Computed values

Task: estimate the DFT (PBEsol) result for F$_\text{i}$ in Ge (germanium) (q = -1).
Answer: shortest F–Ge distance around F (×4) 2.43 angstrom and distance from F to each of its 5th through 10th closest Ge neighbors 2.88 angstrom